| formula | space group | system | theory | remark | ΔM_tot of the cell on adding one S atom [μ_B] |
|---|---|---|---|---|---|
| Ba2FeUO6 | Fm-3m | interstitial S | r2SCAN+U | - | 0.00 |
| Sn₁₅Pr₄Sr | P4/mmm | interstitial sulfur | r²SCAN | 4f moments left out | 0.00 |